Calculated properties

Q: What does PET-OMAD-S (machine-learned potential) give for trigonal BaGe2Te3 (space group P-3m1, No. 164)?
A: The frequency of the lowest Γ-point optical mode (negative values denote imaginary frequencies) is -32.78 cm^-1.